Calculated properties

| Crystal | Symmetry | System | Theory | Remark | Result |
|---|---|---|---|---|---|
| amorphous SiO2 with 4.1 OH per nm² | - | reaction Mo(cht)(CO)3 → Mo(cht)(CO)2* + CO (Mo(cht)(CO)3 = tricarbonyl(cycloheptatriene)molybdenum) at a full inhibitor layer of bis(dimethylamino)dimethylsilane (bound by SiMe2(NMe2)2 + H* → SiC4H12N* + C2H7N; 2.1 per nm²), less one molecule per cell,, 1.45 nm² cell, gas at 10 Pa | transition-state theory on HSE06-D3(BJ)//r2SCAN+rVV10 | not checked against measurements; one patch of a glass that a learned potential made; the reference layer relaxed to a lower form; the separated products may be too high; the slab has a lower form; with estimated vibrations | Arrhenius activation energy of the gaseous product's desorption step, 250 °C 0.52 eV; log10 of the desorption rate constant of the gaseous product in s⁻¹ at 250 °C 8.6 |
| conversion of *cyclo[C(CH₂CH₃)(O)CHCHCHCH] to *EtCp and *O on the (111) facet of Ir | - | - | harmonic transition-state theory on RPBE//rev-vdW-DF2 | - | log10 k_f(200 °C) in s⁻¹ 2.3; log10 k_f(300 °C) in s⁻¹ 4.2; log10 k_f(400 °C) in s⁻¹ 5.5; 300 °C reverse rate constant per site at unit coverages, log10(k/s⁻¹) 1.9 |
| wurtzite GaN | P63mc | vacancy of Ga next to interstitial H, charge -1, spin 1/2, about C1 symmetry, nucleus: Ga with 4 N at 1.93 to 1.95 Å, 1.93 Å from the atom with the most spin | HSE06 hybrid DFT | the isotropic part lacks core polarization | ⁶⁹Ga isotropic hyperfine coupling -103 MHz; anisotropic part (A∥ − a_iso)/2 of the ⁶⁹Ga hyperfine interaction 1.01 MHz |
| Ru(0001) with O adatoms occupying 25% of the hcp hollow sites in a (2×2) array | - | HfCl4 adsorbed, lateral cell area: 1.01 nm² | transition-state theory on r2SCAN+rVV10 | not checked against measurements | k_B T² d ln k_des/dT for molecular desorption at 250 °C 2.71 eV; log10 of the pre-exponential factor for molecular desorption in s⁻¹ at 250 °C 16.9; 150 °C rate constant for desorption as the intact molecule, as log10(k/s⁻¹) -15.4; 250 °C rate constant for desorption as the intact molecule, as log10(k/s⁻¹) -9.2; 350 °C rate constant for desorption as the intact molecule, as log10(k/s⁻¹) -5.0; 450 °C rate constant for desorption as the intact molecule, as log10(k/s⁻¹) -2.0 |